{"compound": "Hf3N6NbTi2", "space_group": "Pm, no. 6", "system": "V_Hf× center (site 3 of 3), 24-atom simulation cell, with respect to the elemental phases", "method": "MACE-MPA-0 (machine-learned potential)", "formation enthalpy [eV]": 3.49}